Computed values

| Formula | Space group | Theory | Atomic volume [Å³/atom] |
|---|---|---|---|
| UCo4B | P6/mmm | r2SCAN meta-GGA | 11.9 |